Simulation summary

Task: estimate the rMS-RPBEl result for orthorhombic Ca4SbCl5 [Immm, no. 71].
Answer: atomic volume 30.4 Å^3/atom

Task: estimate the rVV10 result for tetragonal V3Se2 [I4/mmm, no. 139].
Answer: calculated energy gap 0.00 eV

Q: What does DFT-PBEsol give for ScAlN2 [P-4m2] (-2% biaxial strain in the (001) plane)?
A: The atomic volume is 12.1 Å^3/atom.

Q: What does r2SCAN+SOC give for orthorhombic Ir2CaBaGe6 [Amm2, no. 38]?
A: The DOS within ~0.2 eV of E_F is 0.364 states/eV per atom.